DFT results

Se substituting for As in rock-salt InAs in Fm-3m (1 in 16) was studied in LDA (remark: doubtful), where its density of states within about 0.4 eV of the Fermi level equals 0.515 states/eV per atom. Within HSE06, the (100) surface of TaMoO4 in Cmmm (10.4 Å film) is found to have a density of states within about 0.2 eV of the Fermi level of 0.285 states/eV per atom.